[r2SCAN+rVV10] KMgCrTe₃ (#11): Bader volume averaged over K sites = 22.9 Å³, Bader volume averaged over Mg sites = 6.8 Å³, Bader volume averaged over Cr sites = 13.3 Å³, Bader volume averaged over Te sites = 46.7 Å³
[DFT-r2SCAN] HfAgAu₆ (#12): Bader volume averaged over Hf sites = 12.6 Å³, Bader volume averaged over Ag sites = 15.6 Å³, Bader volume averaged over Au sites = 19.0 Å³
[DFT-r2SCAN] Nb₂VFe₅B₂ (#127): Bader volume averaged over Nb sites = 12.6 Å³, Bader volume averaged over V sites = 10.0 Å³, Bader volume averaged over Fe sites = 11.7 Å³, Bader volume averaged over B sites = 8.4 Å³
[r2SCAN+rVV10] C₁₂H₁₀MnN₄O₁₀ (#15): Bader volume averaged over Mn sites = 10.4 Å³, Bader volume averaged over C sites = 7.2 Å³, Bader volume averaged over O sites = 16.2 Å³, Bader volume averaged over N sites = 13.7 Å³, Bader volume averaged over H sites = 3.0 Å³
[DFT-r2SCAN] TiCuSi (#62): Bader volume averaged over Ti sites = 10.4 Å³, Bader volume averaged over Cu sites = 13.4 Å³, Bader volume averaged over Si sites = 16.9 Å³
[DFT-r2SCAN] Cu₆GaSn (#25): Bader volume averaged over Cu sites = 12.3 Å³, Bader volume averaged over Ga sites = 13.4 Å³, Bader volume averaged over Sn sites = 17.3 Å³
[r2SCAN+rVV10] NaB₃H₈ (#59): Bader volume averaged over Na sites = 9.6 Å³, Bader volume averaged over B sites = 4.9 Å³, Bader volume averaged over H sites = 9.6 Å³
[DFT-r2SCAN] BaCu₂P₂S₆ (#2): Bader volume averaged over Ba sites = 29.0 Å³, Bader volume averaged over Cu sites = 14.3 Å³, Bader volume averaged over P sites = 11.6 Å³, Bader volume averaged over S sites = 28.4 Å³
[r2SCAN+rVV10] CsRb₂AsCl₆ (#14): Bader volume averaged over Cs sites = 38.6 Å³, Bader volume averaged over Rb sites = 28.6 Å³, Bader volume averaged over As sites = 14.0 Å³, Bader volume averaged over Cl sites = 34.7 Å³
[r2SCAN+rVV10] LiY₂Te₃ (#71): Bader volume averaged over Li sites = 4.2 Å³, Bader volume averaged over Y sites = 16.8 Å³, Bader volume averaged over Te sites = 44.0 Å³
[DFT-r2SCAN] Zr₆IrIn (#148): Bader volume averaged over Zr sites = 18.7 Å³, Bader volume averaged over Ir sites = 31.1 Å³, Bader volume averaged over In sites = 28.2 Å³
[DFT-r2SCAN] Rb₂PdF₆ (#225): Bader volume averaged over Rb sites = 24.8 Å³, Bader volume averaged over Pd sites = 10.1 Å³, Bader volume averaged over F sites = 15.5 Å³
[DFT-r2SCAN] Zr₂TiZn₂ (#65): Bader volume averaged over Zr sites = 19.1 Å³, Bader volume averaged over Ti sites = 16.9 Å³, Bader volume averaged over Zn sites = 19.4 Å³
[DFT-r2SCAN] CaAg₃Sb₂ (#71): Bader volume averaged over Ca sites = 14.5 Å³, Bader volume averaged over Ag sites = 22.3 Å³, Bader volume averaged over Sb sites = 30.0 Å³
[r2SCAN+rVV10] BiPdScSe₃ (#11): Bader volume averaged over Bi sites = 23.2 Å³, Bader volume averaged over Pd sites = 17.0 Å³, Bader volume averaged over Sc sites = 10.7 Å³, Bader volume averaged over Se sites = 28.6 Å³
[DFT-r2SCAN] Ta₃V₈Sn (#156): Bader volume averaged over Ta sites = 18.0 Å³, Bader volume averaged over V sites = 13.1 Å³, Bader volume averaged over Sn sites = 21.7 Å³
[DFT-r2SCAN] Ba₃AgTe₂O₉ (#164): Bader volume averaged over Ag sites = 15.3 Å³, Bader volume averaged over Ba sites = 23.2 Å³, Bader volume averaged over Te sites = 10.1 Å³, Bader volume averaged over O sites = 13.5 Å³
[DFT-r2SCAN] LaIr₃Pd₂ (#191): Bader volume averaged over La sites = 19.4 Å³, Bader volume averaged over Ir sites = 18.9 Å³, Bader volume averaged over Pd sites = 15.5 Å³
[r2SCAN+rVV10] BaAlPbH (P3m1): Bader volume averaged over Ba sites = 28.3 Å³, Bader volume averaged over Al sites = 13.2 Å³, Bader volume averaged over Pb sites = 46.3 Å³, Bader volume averaged over H sites = 11.4 Å³
[r2SCAN+U] KCdCrF6 (P-31c): Bader volume averaged over K sites = 20.7 Å³, Bader volume averaged over Cd sites = 15.2 Å³, Bader volume averaged over Cr sites = 7.5 Å³, Bader volume averaged over F sites = 16.5 Å³
[r2SCAN+rVV10] Y₅SnSe₄ (#87): Bader volume averaged over Y sites = 16.3 Å³, Bader volume averaged over Sn sites = 39.2 Å³, Bader volume averaged over Se sites = 32.2 Å³
[r2SCAN+rVV10] C₃₀H₁₈F₄ (#2): Bader volume averaged over C sites = 10.2 Å³, Bader volume averaged over H sites = 6.4 Å³, Bader volume averaged over F sites = 15.9 Å³
[DFT-r2SCAN] SrCuAs (#109): Bader volume averaged over Sr sites = 18.9 Å³, Bader volume averaged over Cu sites = 18.7 Å³, Bader volume averaged over As sites = 29.4 Å³
[r2SCAN+rVV10] VHSe (P21/m): Bader volume averaged over V sites = 9.8 Å³, Bader volume averaged over H sites = 6.5 Å³, Bader volume averaged over Se sites = 26.5 Å³